Computed values

VTeSe, sheet by PBE (remark: doubtful) → ionisation energy 4.8 eV
GeSSe, sheet by PBE+D3(BJ) (remark: doubtful) → ionisation energy 5.6 eV
MoSTe, sheet, 2L, θ = 180°, S atop Mo by r²SCAN (remark: doubtful) → ionisation energy 3.4 eV
BiInSeTe₂, sheet by PBEsol+D3 (remark: doubtful) → ionisation energy 5.5 eV